Relaxed structures from a DFT study of As on Zn's site in Zn2SnO4 (P4122)

They can include metastable forms and reference structures, such as a clean host or a free molecule. Learned potentials proposed many of the starting structures, and made any amorphous part.

A periodic cell (AsO160Sn40Zn79, charge +3), relaxed in r2SCAN with forces of up to 0.16 eV/Å left:
280
Lattice="6.133 12.266 -8.6148 6.133 12.266 8.6148 12.266 -6.133 -8.6148" pbc="T T T"
O 18.379 7.7 -15.364
Zn 16.959 6.12 -15.005
O 16.817 3.222 -13.008
O 16.828 6.096 -12.977
O 16.828 9.31 -13.012
Sn 15.321 4.701 -12.911
O 13.833 6.08 -12.877
O 19.956 9.337 -12.854
Zn 18.393 10.908 -12.888
O 13.856 9.333 -12.844
Zn 16.835 7.686 -11.798
O 15.194 4.56 -10.852
O 15.197 10.681 -10.854
Zn 13.658 0.029 -10.782
Sn 13.698 3.073 -10.771
O 12.323 4.569 -10.828
Zn 13.638 6.131 -10.76
Sn 13.701 9.196 -10.764
Sn 19.829 9.197 -10.764
O 12.331 10.7 -10.83
O 18.454 10.696 -10.823
Zn 19.774 12.266 -10.763
O 12.325 1.565 -10.714
O 15.192 1.577 -10.686
O 12.326 7.7 -10.717
O 15.188 7.705 -10.68
O 18.463 7.694 -10.714
O 18.458 13.829 -10.719
O 21.334 13.854 -10.685
Zn 10.701 4.583 -9.7
Zn 16.84 4.581 -9.691
Zn 10.725 10.667 -9.709
Zn 16.838 10.708 -9.685
O 13.631 -3.319 -8.662
O 13.832 0.057 -8.678
O 13.841 2.928 -8.7
O 13.834 6.19 -8.665
O 7.72 9.092 -8.699
O 13.841 9.057 -8.696
O 13.825 12.318 -8.669
O 19.961 12.325 -8.671
O 19.976 15.189 -8.697
As 12.262 -4.662 -8.612
Zn 12.266 1.408 -8.612
Sn 15.337 1.448 -8.614
O 10.702 6.192 -8.557
O 16.835 6.194 -8.561
Zn 12.271 7.502 -8.612
Zn 18.401 7.507 -8.613
Sn 9.205 7.564 -8.613
Sn 15.331 7.565 -8.607
O 10.648 12.299 -8.57
O 16.827 12.323 -8.559
O 7.481 12.492 -8.604
Zn 12.277 13.627 -8.612
Zn 18.391 13.64 -8.616
Sn 15.328 13.697 -8.615
Sn 21.461 13.695 -8.616
O 10.7 0.058 -8.546
O 10.695 2.931 -8.53
O 10.691 9.06 -8.529
O 16.82 9.059 -8.531
O 16.816 15.191 -8.533
Zn 13.808 -1.438 -7.452
Zn 7.692 4.583 -7.535
Zn 13.827 4.578 -7.535
Zn 7.66 10.617 -7.453
Zn 13.822 10.698 -7.544
Zn 19.951 10.703 -7.549
Zn 19.936 16.803 -7.522
O 9.392 -4.562 -6.572
O 9.315 13.854 -6.573
O 9.345 1.576 -6.544
O 12.21 1.568 -6.512
O 15.472 1.583 -6.542
Sn 10.836 3.078 -6.458
Zn 10.893 6.133 -6.458
Zn 17.024 6.132 -6.468
O 6.077 7.723 -6.521
O 9.336 7.727 -6.545
O 12.207 7.7 -6.511
O 15.479 7.706 -6.533
O 18.337 7.697 -6.512
Sn 4.689 9.201 -6.457
Sn 10.837 9.2 -6.46
Sn 16.968 9.198 -6.464
Zn 10.899 12.262 -6.45
Zn 17.018 12.268 -6.466
O 12.187 13.835 -6.538
O 15.464 13.839 -6.545
O 18.334 13.832 -6.513
O 21.602 13.856 -6.546
Sn 16.956 15.332 -6.463
Sn 10.836 15.351 -6.465
Zn 17.017 18.401 -6.462
Sn 10.806 -3.036 -6.427
O 9.332 -1.596 -6.393
O 12.186 -1.579 -6.399
Zn 10.875 0.033 -6.44
O 6.071 4.576 -6.403
O 9.34 4.561 -6.374
O 12.216 4.569 -6.398
O 15.48 4.567 -6.37
O 6.033 10.742 -6.415
O 9.324 10.706 -6.39
O 12.203 10.705 -6.408
O 15.472 10.681 -6.374
O 18.34 10.699 -6.403
O 12.202 16.841 -6.417
O 15.466 16.823 -6.381
O 18.333 16.834 -6.405
O 21.614 16.858 -6.391
Zn 7.692 1.568 -5.389
Zn 13.829 1.577 -5.378
Zn 7.696 7.684 -5.382
Zn 13.825 7.686 -5.394
Zn 13.821 13.829 -5.39
Zn 19.949 13.823 -5.389
Zn 19.926 19.96 -5.367
Zn 7.789 13.83 -5.327
O 10.691 -0.067 -4.363
O 4.539 3.204 -4.387
O 10.691 3.205 -4.389
O 16.837 3.218 -4.383
O 4.567 6.08 -4.36
O 10.707 6.076 -4.355
O 16.835 9.336 -4.374
O 10.686 9.353 -4.393
O 10.681 12.219 -4.373
O 10.667 15.466 -4.406
O 16.817 15.479 -4.393
O 10.698 18.34 -4.369
O 16.831 18.347 -4.37
Zn 6.126 -1.369 -4.307
Sn 9.187 -1.428 -4.297
O 7.694 -0.056 -4.259
O 13.827 -0.058 -4.264
Sn 9.202 4.701 -4.303
Sn 15.344 4.704 -4.305
Zn 6.14 4.761 -4.31
Zn 12.269 4.759 -4.307
O 7.703 6.077 -4.252
O 16.858 6.078 -4.33
Sn 9.19 10.836 -4.308
Sn 15.326 10.838 -4.316
Zn 6.118 10.879 -4.28
Zn 12.256 10.899 -4.304
Zn 18.399 10.907 -4.336
O 7.675 12.21 -4.28
O 13.824 12.208 -4.256
O 16.832 12.203 -4.349
Sn 9.197 16.973 -4.303
Zn 12.268 17.028 -4.308
Sn 15.325 16.973 -4.312
Zn 18.389 17.026 -4.306
O 13.829 18.351 -4.251
O 7.705 3.206 -4.221
O 13.857 3.218 -4.213
O 13.851 6.084 -4.235
O 13.857 9.331 -4.213
O 19.966 9.311 -4.216
O 7.7 9.35 -4.234
O 19.968 12.2 -4.247
O 13.832 15.476 -4.23
O 19.979 15.471 -4.23
Zn 16.734 7.697 -3.286
Zn 4.595 1.566 -3.247
Zn 10.702 1.566 -3.228
Zn 4.581 7.699 -3.231
Zn 10.715 7.696 -3.236
Zn 10.711 13.83 -3.226
Zn 16.841 13.841 -3.24
Zn 10.713 19.957 -3.24
Zn 16.848 19.957 -3.238
Zn 7.51 0.003 -2.153
Sn 7.563 3.066 -2.153
Sn 13.697 3.064 -2.15
O 2.93 4.538 -2.22
O 6.193 4.57 -2.212
O 9.058 4.553 -2.234
O 12.332 4.569 -2.2
O 15.21 4.572 -2.221
Zn 7.517 6.137 -2.155
Zn 13.629 6.125 -2.161
Sn 7.568 9.199 -2.156
Sn 13.693 9.219 -2.153
Sn 19.855 9.231 -2.186
O 6.192 10.701 -2.209
O 9.053 10.701 -2.244
O 12.329 10.713 -2.205
O 15.209 10.682 -2.236
O 18.475 10.687 -2.211
Zn 13.644 12.289 -2.161
Sn 13.698 15.343 -2.156
O 9.051 16.821 -2.244
O 12.319 16.842 -2.213
O 15.189 16.83 -2.242
Zn 13.641 18.402 -2.154
Sn 13.713 21.465 -2.158
O 6.169 1.569 -2.077
O 9.048 1.569 -2.072
O 6.193 7.702 -2.101
O 9.071 7.719 -2.076
O 12.343 7.705 -2.078
Zn 7.51 12.262 -2.143
O 9.055 13.844 -2.082
O 12.324 13.843 -2.104
O 15.196 13.848 -2.072
O 12.323 19.988 -2.092
O 15.201 19.994 -2.066
O 2.868 1.57 -2.039
O 15.213 7.723 -2.038
O 18.415 7.7 -1.86
Zn 16.87 4.483 -1.159
Zn 16.852 10.832 -1.16
Zn 4.603 4.616 -1.079
Zn 10.7 4.572 -1.081
Zn 10.699 10.718 -1.082
Zn 10.704 16.848 -1.083
O 7.692 2.919 -0.082
O 7.703 6.196 -0.058
O 7.717 9.061 -0.088
O 13.918 9.095 -0.078
O 7.703 12.328 -0.052
O 13.835 12.341 -0.063
O 7.708 15.191 -0.083
O 13.843 15.205 -0.084
O 13.83 18.471 -0.054
Sn 3.096 1.435 0.001
O 10.71 6.192 0.05
O 13.883 6.169 -0.044
O 17.046 6.357 -0.006
Zn 6.141 7.517 0.002
Zn 12.26 7.499 -0.005
Sn 9.206 7.569 -0.006
Sn 15.302 7.571 0.002
O 17.028 8.95 0.05
O 10.705 12.331 0.048
Sn 9.203 13.703 -0.009
Zn 12.262 13.66 -0.005
Sn 15.331 13.718 -0.001
Zn 12.267 19.773 -0.001
O 4.479 2.958 0.076
O 4.565 6.203 0.064
O 4.557 9.069 0.084
O 10.706 9.064 0.076
O 10.685 15.203 0.078
O 10.701 18.468 0.056
O 10.68 21.355 0.086
Zn 7.695 4.576 1.067
Zn 7.689 10.705 1.064
Zn 13.796 10.755 1.075
O 6.081 7.712 2.102
O 9.351 7.714 2.065
O 12.224 7.71 2.073
Sn 10.833 9.206 2.147
Zn 10.89 12.274 2.146
O 9.346 13.845 2.065
O 12.206 13.838 2.099
Sn 10.834 15.34 2.146
O 3.184 4.547 2.234
Zn 4.769 6.153 2.159
Sn 4.702 9.207 2.153
O 6.079 10.707 2.21
O 9.338 10.696 2.231
O 12.206 10.707 2.214
O 9.33 16.821 2.238
Zn 10.898 18.407 2.151
Zn 7.703 7.687 3.22
Zn 7.701 13.818 3.188
O 10.695 9.344 4.223
Sn 9.207 10.832 4.292
Zn 6.15 10.876 4.284
O 10.691 12.217 4.261
Sn 9.207 16.974 4.297
O 7.718 9.351 4.392
O 7.702 12.229 4.367
O 6.232 10.738 6.418
O 9.051 10.728 6.388
Zn 7.566 12.251 6.394

A periodic cell (AsO160Sn40Zn79, charge +1), relaxed in r2SCAN:
280
Lattice="6.133 12.266 -8.6148 6.133 12.266 8.6148 12.266 -6.133 -8.6148" pbc="T T T"
O 18.31 7.658 -15.084
Zn 16.948 6.128 -14.957
O 16.816 3.201 -13.003
O 16.815 9.331 -12.999
Sn 15.317 4.681 -12.898
O 13.828 6.067 -12.861
O 16.819 6.061 -12.919
Zn 18.401 10.891 -12.917
O 13.844 9.336 -12.833
O 19.975 9.338 -12.838
Zn 16.835 7.697 -11.812
Zn 13.642 0 -10.769
Sn 13.685 3.058 -10.764
O 15.182 4.545 -10.837
O 12.318 4.562 -10.822
Zn 13.635 6.126 -10.758
Sn 13.693 9.194 -10.763
Sn 19.831 9.196 -10.764
O 12.322 10.698 -10.823
O 15.188 10.684 -10.845
O 18.456 10.695 -10.822
Zn 19.772 12.263 -10.768
O 12.319 1.556 -10.715
O 15.189 1.576 -10.686
O 12.32 7.695 -10.711
O 15.185 7.708 -10.677
O 18.461 7.696 -10.71
O 18.461 13.831 -10.715
O 21.332 13.847 -10.684
Zn 10.7 4.579 -9.696
Zn 16.837 4.575 -9.69
Zn 10.711 10.697 -9.7
Zn 16.839 10.707 -9.692
O 13.829 0.069 -8.672
O 13.84 2.922 -8.696
O 13.831 6.189 -8.665
O 7.713 9.072 -8.698
O 13.839 9.055 -8.694
O 13.832 12.322 -8.667
O 19.966 12.325 -8.67
O 19.981 15.192 -8.699
As 12.269 -4.827 -8.605
O 10.701 0.067 -8.554
Zn 12.264 1.383 -8.611
Sn 15.336 1.434 -8.616
O 10.699 6.193 -8.559
O 16.832 6.191 -8.562
Zn 12.268 7.505 -8.611
Zn 18.4 7.507 -8.612
Sn 9.202 7.567 -8.616
Sn 15.332 7.562 -8.61
O 10.667 12.316 -8.563
O 16.835 12.32 -8.561
O 7.602 12.365 -8.609
Zn 12.284 13.637 -8.602
Zn 18.398 13.64 -8.615
Sn 15.339 13.695 -8.618
Sn 21.465 13.698 -8.615
O 10.689 2.933 -8.53
O 10.685 9.064 -8.531
O 16.818 9.059 -8.532
O 16.825 15.192 -8.535
Zn 13.843 -1.518 -7.518
Zn 7.691 4.572 -7.544
Zn 13.82 4.569 -7.543
Zn 7.681 10.636 -7.475
Zn 13.82 10.701 -7.543
Zn 19.952 10.703 -7.544
Zn 19.947 16.825 -7.536
O 9.326 13.85 -6.56
O 9.345 -4.591 -6.538
Zn 10.888 0.005 -6.457
O 9.341 1.578 -6.543
O 12.207 1.563 -6.51
O 15.475 1.576 -6.543
Sn 10.836 3.067 -6.46
Zn 10.889 6.128 -6.46
Zn 17.023 6.13 -6.467
O 6.078 7.713 -6.519
O 9.337 7.716 -6.546
O 12.204 7.697 -6.514
O 15.474 7.707 -6.541
O 18.337 7.698 -6.515
Sn 4.692 9.199 -6.456
Sn 10.834 9.198 -6.462
Sn 16.966 9.198 -6.464
Zn 10.883 12.265 -6.454
Zn 17.023 12.265 -6.462
O 12.201 13.823 -6.51
O 15.474 13.84 -6.547
O 18.34 13.83 -6.516
O 21.604 13.849 -6.544
Sn 10.844 15.337 -6.451
Sn 16.966 15.331 -6.465
Zn 17.018 18.393 -6.462
Sn 10.801 -3.047 -6.442
O 9.317 -1.572 -6.357
O 12.206 -1.586 -6.413
O 9.338 4.554 -6.379
O 12.21 4.565 -6.404
O 15.472 4.551 -6.38
O 6.045 10.724 -6.404
O 9.33 10.691 -6.376
O 12.2 10.703 -6.411
O 15.469 10.684 -6.381
O 18.34 10.698 -6.405
O 12.214 16.835 -6.4
O 15.47 16.818 -6.379
O 18.341 16.831 -6.406
O 21.607 16.84 -6.372
Zn 7.696 1.554 -5.39
Zn 13.829 1.555 -5.389
Zn 7.696 7.681 -5.385
Zn 13.826 7.684 -5.393
Zn 13.831 13.82 -5.39
Zn 19.954 13.816 -5.387
Zn 19.933 19.954 -5.363
Zn 7.717 13.821 -5.343
O 10.704 -0.063 -4.359
O 4.554 3.203 -4.397
O 10.691 3.207 -4.39
O 16.83 3.207 -4.389
O 4.571 6.076 -4.373
O 10.699 6.07 -4.363
O 16.837 6.065 -4.361
O 10.686 9.339 -4.392
O 16.821 9.338 -4.389
O 10.688 12.209 -4.364
O 16.831 12.203 -4.358
O 10.686 15.468 -4.387
O 16.819 15.472 -4.394
O 10.703 18.339 -4.356
O 16.83 18.338 -4.363
Zn 6.136 -1.379 -4.311
Sn 9.195 -1.426 -4.292
O 13.832 -0.061 -4.255
Sn 9.198 4.697 -4.309
Sn 15.334 4.695 -4.313
Zn 6.136 4.752 -4.309
Zn 12.266 4.757 -4.307
O 7.699 6.071 -4.254
O 13.84 6.074 -4.251
Sn 9.196 10.827 -4.3
Sn 15.328 10.832 -4.314
Zn 6.128 10.877 -4.284
Zn 12.261 10.897 -4.311
Zn 18.395 10.89 -4.31
O 13.829 12.206 -4.258
O 19.961 12.201 -4.252
Sn 9.203 16.967 -4.3
Zn 12.27 17.026 -4.303
Sn 15.328 16.965 -4.309
Zn 18.39 17.02 -4.304
O 7.695 -0.057 -4.245
O 7.711 3.2 -4.225
O 13.85 3.204 -4.222
O 7.705 9.336 -4.227
O 13.843 9.332 -4.228
O 19.982 9.331 -4.227
O 7.692 12.197 -4.25
O 13.842 15.469 -4.227
O 19.971 15.462 -4.222
O 13.834 18.345 -4.249
Zn 4.594 1.556 -3.251
Zn 16.815 7.689 -3.263
Zn 10.713 1.562 -3.236
Zn 4.573 7.682 -3.226
Zn 10.706 7.687 -3.237
Zn 10.71 13.823 -3.227
Zn 16.839 13.828 -3.237
Zn 10.712 19.958 -3.236
Zn 16.845 19.952 -3.235
O 2.945 4.559 -2.258
Zn 7.506 -0.001 -2.15
Sn 7.565 3.061 -2.155
Sn 13.701 3.065 -2.154
O 9.059 4.55 -2.239
O 6.193 4.562 -2.212
O 12.332 4.568 -2.205
O 15.204 4.559 -2.234
Zn 7.509 6.127 -2.155
Zn 13.646 6.131 -2.162
O 18.489 7.657 -2.151
Sn 7.562 9.19 -2.153
Sn 13.687 9.202 -2.165
Sn 19.86 9.215 -2.169
O 6.191 10.692 -2.199
O 9.056 10.683 -2.234
O 12.317 10.702 -2.217
O 15.18 10.688 -2.245
O 18.457 10.679 -2.197
Zn 13.642 12.269 -2.156
Sn 13.697 15.332 -2.156
O 9.057 16.822 -2.233
O 12.324 16.835 -2.207
O 15.189 16.823 -2.238
Zn 13.642 18.398 -2.154
Sn 13.707 21.465 -2.156
O 2.921 1.541 -2.072
O 6.185 1.562 -2.092
O 9.062 1.572 -2.073
O 6.189 7.691 -2.099
O 9.06 7.707 -2.074
O 12.329 7.689 -2.108
O 15.205 7.716 -2.051
Zn 7.507 12.259 -2.143
O 9.058 13.841 -2.073
O 12.325 13.831 -2.101
O 15.194 13.846 -2.071
O 12.325 19.977 -2.094
O 15.197 19.986 -2.07
Zn 16.853 4.509 -1.126
Zn 4.581 4.586 -1.082
Zn 10.704 4.572 -1.086
Zn 10.703 10.709 -1.081
Zn 16.82 10.743 -1.094
Zn 10.706 16.843 -1.08
O 7.718 2.921 -0.085
O 1.731 3.021 -0.114
O 7.699 6.185 -0.056
O 13.863 6.182 -0.053
O 7.709 9.051 -0.085
O 13.785 9.063 -0.085
O 7.701 12.324 -0.052
O 13.836 12.326 -0.058
O 7.711 15.191 -0.082
O 13.843 15.194 -0.085
O 13.833 18.463 -0.055
Sn 3.117 1.48 -0.011
O 10.702 6.187 0.049
O 16.929 6.231 0.011
Zn 6.135 7.505 0.001
Zn 12.248 7.503 -0.017
Sn 9.197 7.558 -0.005
Sn 15.281 7.611 0.014
O 10.703 12.324 0.05
Zn 12.268 13.642 -0.003
Sn 9.202 13.697 -0.004
Sn 15.333 13.705 0
Zn 12.268 19.772 0
O 4.611 2.932 0.085
O 4.566 6.19 0.057
O 4.555 9.059 0.082
O 10.683 9.055 0.075
O 16.664 9.153 0.12
O 10.689 15.194 0.078
O 10.702 18.462 0.054
O 10.687 21.338 0.088
Zn 7.69 4.567 1.07
Zn 7.688 10.7 1.066
Zn 13.816 10.719 1.074
O 6.077 7.698 2.101
O 9.346 7.706 2.065
O 12.213 7.691 2.091
Sn 10.843 9.194 2.141
Zn 10.893 12.266 2.147
O 9.346 13.843 2.064
O 12.21 13.831 2.096
Sn 10.839 15.332 2.146
Zn 10.899 18.401 2.149
O 3.217 4.558 2.247
Zn 4.761 6.136 2.157
Sn 4.703 9.197 2.15
O 6.074 10.697 2.2
O 9.344 10.676 2.22
O 12.207 10.699 2.209
O 9.34 16.821 2.228
O 12.209 16.834 2.205
Zn 7.699 7.682 3.219
Zn 7.698 13.827 3.205
O 10.693 9.329 4.217
O 10.7 12.2 4.248
Sn 9.212 10.813 4.281
Zn 6.137 10.878 4.288
O 7.712 12.192 4.308
Sn 9.204 16.971 4.29
O 7.715 9.334 4.39
Zn 7.581 12.263 6.346
O 6.22 10.724 6.41
O 9.055 10.71 6.372

A periodic cell (AsO160Sn40Zn79, charge +2, atomic moments summing to 0.9 μB), relaxed in r2SCAN:
280
Lattice="6.133 12.266 -8.6148 6.133 12.266 8.6148 12.266 -6.133 -8.6148" pbc="T T T"
O 18.348 7.673 -15.236
Zn 16.946 6.126 -14.978
O 16.817 3.214 -13.007
O 16.822 9.318 -13.012
Sn 15.318 4.691 -12.904
O 13.83 6.074 -12.868
O 16.822 6.079 -12.949
O 19.965 9.334 -12.85
Zn 18.398 10.897 -12.909
O 13.851 9.334 -12.837
Zn 16.835 7.693 -11.804
Zn 13.652 0.016 -10.775
Sn 13.693 3.065 -10.766
O 12.321 4.565 -10.825
O 15.188 4.553 -10.843
Zn 13.636 6.128 -10.759
Sn 13.699 9.195 -10.762
Sn 19.831 9.196 -10.767
O 12.329 10.699 -10.826
O 15.196 10.681 -10.85
O 18.454 10.693 -10.827
Zn 19.772 12.262 -10.767
O 12.323 1.56 -10.715
O 15.193 1.576 -10.686
O 12.323 7.698 -10.714
O 15.188 7.706 -10.678
O 18.462 7.694 -10.712
O 18.459 13.829 -10.718
O 21.333 13.851 -10.685
Zn 10.7 4.58 -9.699
Zn 16.839 4.578 -9.69
Zn 10.721 10.682 -9.703
Zn 16.841 10.705 -9.686
O 13.835 0.059 -8.676
O 13.839 2.924 -8.696
O 13.833 6.189 -8.664
O 7.719 9.083 -8.698
O 13.84 9.056 -8.693
O 13.831 12.319 -8.669
O 19.963 12.323 -8.671
O 19.979 15.192 -8.698
As 12.264 -4.773 -8.613
O 10.699 0.059 -8.551
Zn 12.265 1.388 -8.613
Sn 15.336 1.441 -8.615
O 10.701 6.191 -8.558
O 16.834 6.193 -8.561
Zn 12.27 7.503 -8.611
Zn 18.401 7.507 -8.611
Sn 9.205 7.564 -8.613
Sn 15.332 7.564 -8.607
O 10.661 12.309 -8.568
O 16.833 12.32 -8.559
O 7.549 12.422 -8.606
Zn 12.284 13.633 -8.608
Zn 18.396 13.64 -8.615
Sn 15.336 13.696 -8.618
Sn 21.462 13.696 -8.617
O 10.693 2.93 -8.532
O 10.688 9.062 -8.529
O 16.821 9.058 -8.528
O 16.823 15.191 -8.533
Zn 13.833 -1.507 -7.511
Zn 7.692 4.576 -7.542
Zn 13.823 4.572 -7.54
Zn 7.669 10.627 -7.462
Zn 13.823 10.7 -7.541
Zn 19.951 10.702 -7.546
Zn 19.942 16.819 -7.532
O 9.367 -4.576 -6.553
O 9.327 13.853 -6.568
Zn 10.891 0.017 -6.452
O 9.345 1.575 -6.545
O 12.211 1.567 -6.513
O 15.475 1.579 -6.543
Sn 10.836 3.072 -6.461
Zn 10.891 6.131 -6.46
Zn 17.024 6.132 -6.465
O 6.077 7.721 -6.522
O 9.336 7.722 -6.545
O 12.206 7.699 -6.512
O 15.478 7.705 -6.535
O 18.339 7.697 -6.511
Sn 4.69 9.203 -6.458
Sn 10.836 9.199 -6.46
Sn 16.968 9.197 -6.459
Zn 10.892 12.265 -6.454
Zn 17.022 12.265 -6.462
O 12.198 13.829 -6.525
O 15.471 13.839 -6.547
O 18.337 13.831 -6.514
O 21.603 13.855 -6.547
Sn 10.846 15.345 -6.456
Sn 16.962 15.332 -6.463
Zn 17.018 18.397 -6.462
Sn 10.801 -3.036 -6.444
O 9.322 -1.583 -6.376
O 12.203 -1.587 -6.414
O 9.339 4.557 -6.377
O 12.213 4.568 -6.401
O 15.477 4.561 -6.375
O 6.035 10.738 -6.413
O 9.327 10.699 -6.385
O 12.201 10.705 -6.41
O 15.472 10.68 -6.373
O 18.342 10.696 -6.399
O 12.212 16.84 -6.408
O 15.469 16.822 -6.381
O 18.338 16.833 -6.406
O 21.609 16.851 -6.381
Zn 7.696 1.559 -5.392
Zn 13.83 1.563 -5.385
Zn 7.695 7.683 -5.385
Zn 13.826 7.685 -5.393
Zn 7.748 13.825 -5.351
Zn 13.829 13.823 -5.39
Zn 19.952 13.819 -5.388
Zn 19.93 19.957 -5.364
O 10.699 -0.066 -4.365
O 4.548 3.204 -4.394
O 10.693 3.206 -4.391
O 16.834 3.215 -4.385
O 4.571 6.079 -4.367
O 10.704 6.073 -4.36
O 10.684 9.348 -4.394
O 16.829 9.332 -4.375
O 10.684 12.215 -4.371
O 16.833 12.201 -4.352
O 10.677 15.468 -4.396
O 16.82 15.476 -4.393
O 10.7 18.34 -4.363
O 16.83 18.343 -4.366
Zn 6.132 -1.375 -4.307
Sn 9.193 -1.427 -4.295
O 7.695 -0.057 -4.253
O 13.828 -0.061 -4.26
Sn 9.201 4.698 -4.307
Sn 15.338 4.7 -4.31
Zn 6.14 4.757 -4.311
Zn 12.268 4.758 -4.308
O 7.702 6.074 -4.254
O 16.85 6.071 -4.34
Sn 9.192 10.834 -4.305
Sn 15.328 10.834 -4.311
Zn 6.122 10.879 -4.284
Zn 12.258 10.9 -4.309
Zn 18.396 10.897 -4.315
O 7.682 12.206 -4.271
O 13.827 12.206 -4.256
Sn 9.198 16.97 -4.306
Zn 12.268 17.028 -4.304
Sn 15.327 16.968 -4.311
Zn 18.39 17.024 -4.304
O 7.709 3.202 -4.224
O 13.854 3.209 -4.218
O 13.845 6.079 -4.242
O 7.701 9.345 -4.232
O 13.849 9.332 -4.221
O 19.975 9.32 -4.215
O 19.965 12.2 -4.248
O 13.837 15.473 -4.228
O 19.975 15.465 -4.224
O 13.832 18.347 -4.249
Zn 4.596 1.562 -3.25
Zn 16.781 7.688 -3.257
Zn 10.71 1.563 -3.235
Zn 4.579 7.693 -3.231
Zn 10.71 7.693 -3.239
Zn 10.711 13.827 -3.228
Zn 16.84 13.833 -3.239
Zn 10.712 19.958 -3.238
Zn 16.846 19.955 -3.236
Zn 7.51 0.001 -2.153
Sn 7.568 3.063 -2.155
Sn 13.698 3.063 -2.154
O 2.947 4.55 -2.237
O 6.198 4.567 -2.215
O 9.061 4.552 -2.238
O 12.333 4.569 -2.202
O 15.205 4.565 -2.229
Zn 7.515 6.133 -2.156
Zn 13.636 6.13 -2.162
Sn 7.566 9.195 -2.156
Sn 13.684 9.212 -2.16
Sn 19.864 9.23 -2.17
O 6.191 10.697 -2.206
O 9.052 10.694 -2.241
O 12.32 10.711 -2.213
O 15.193 10.683 -2.238
O 18.466 10.682 -2.197
Zn 13.643 12.279 -2.159
Sn 13.698 15.337 -2.156
O 9.053 16.82 -2.242
O 12.323 16.839 -2.21
O 15.189 16.828 -2.241
Zn 13.641 18.401 -2.153
Sn 13.71 21.467 -2.157
O 2.898 1.556 -2.06
O 6.179 1.567 -2.086
O 9.057 1.569 -2.074
O 6.192 7.697 -2.101
O 9.066 7.714 -2.075
O 12.332 7.698 -2.094
Zn 7.508 12.261 -2.145
O 9.056 13.841 -2.079
O 12.324 13.838 -2.103
O 15.195 13.846 -2.072
O 12.324 19.984 -2.092
O 15.199 19.992 -2.066
O 15.203 7.721 -2.044
O 18.45 7.674 -1.99
Zn 16.86 4.498 -1.151
Zn 4.603 4.606 -1.079
Zn 10.703 4.572 -1.083
Zn 10.699 10.715 -1.083
Zn 16.834 10.767 -1.112
Zn 10.704 16.847 -1.084
O 1.575 2.92 -0.078
O 7.707 2.92 -0.085
O 7.701 6.191 -0.058
O 7.712 9.056 -0.087
O 13.841 9.085 -0.081
O 7.702 12.326 -0.052
O 13.834 12.335 -0.061
O 7.709 15.19 -0.084
O 13.843 15.199 -0.085
O 13.831 18.468 -0.054
Sn 3.116 1.464 -0.008
O 10.705 6.19 0.049
O 13.87 6.179 -0.048
O 16.979 6.289 -0.006
Zn 6.138 7.512 0.001
Zn 12.25 7.505 -0.012
Sn 9.201 7.565 -0.004
Sn 15.282 7.601 0.011
O 10.703 12.328 0.049
Sn 9.203 13.701 -0.007
Zn 12.265 13.651 -0.004
Sn 15.333 13.71 -0.002
Zn 12.267 19.773 -0.001
O 4.556 2.948 0.08
O 4.568 6.199 0.062
O 4.557 9.064 0.083
O 10.693 9.062 0.075
O 16.822 9.057 0.079
O 10.687 15.2 0.077
O 10.701 18.465 0.054
O 10.681 21.349 0.085
Zn 7.694 4.572 1.068
Zn 7.688 10.702 1.064
Zn 13.801 10.742 1.079
O 6.08 7.707 2.102
O 9.347 7.708 2.066
O 12.218 7.701 2.082
Sn 10.835 9.199 2.144
Zn 10.891 12.27 2.147
O 9.346 13.844 2.065
O 12.208 13.835 2.098
Sn 10.837 15.337 2.144
Zn 10.898 18.405 2.15
O 3.203 4.55 2.237
Zn 4.766 6.145 2.159
Sn 4.702 9.203 2.151
O 6.077 10.702 2.206
O 9.34 10.686 2.226
O 12.203 10.703 2.214
O 9.334 16.82 2.234
O 12.207 16.84 2.207
Zn 7.701 7.684 3.221
Zn 7.701 13.825 3.198
O 10.695 9.335 4.22
Sn 9.211 10.821 4.286
Zn 6.145 10.876 4.287
O 7.709 12.211 4.338
O 10.695 12.208 4.255
Sn 9.207 16.973 4.295
O 7.716 9.343 4.391
O 6.231 10.736 6.416
O 9.056 10.718 6.38
Zn 7.584 12.259 6.363
